First-principles data

r2SCAN run on trigonal Hf1 N3 Sc2 (P-3m1, no. 164) finished: permittivity at 633 nm (ε1) = -1.4, permittivity at 633 nm (ε2) = 0.57
r2SCAN run on tetragonal Mo4 Nb1 V5 (P4/mmm, no. 123) finished: permittivity at 633 nm (ε1) = -0.69, permittivity at 633 nm (ε2) = 29